Computed values

* Ge2 Se1 Te1, 2D slab: HSE06 (remark: doubtful: it includes the strain energy of another functional's geometry) mixing energy relative to isostructural GeSe and GeTe sheets 4.657 meV/atom